First-principles data

Calculations on Cd substituting for Ga next to a P vacancy (CdGa–VP) in zinc-blende gallium monophosphide (space group F-43m, No. 216) (charge +1, spin 1/2, about Cs symmetry, nucleus: P with 4 Ga at 2.36 to 2.37 Å, 5.8 Å from the atom with the most spin, mean of 2 alike) with DD-PBE0 on HSE06 geometries (remark: this charge is never the stable one; the isotropic part lacks core polarization) yield a ³¹P Fermi contact hyperfine constant of 14.6 MHz and an axial hyperfine parameter b of phosphorus-31 (with A∥ = a + 2b) of 1.70 MHz.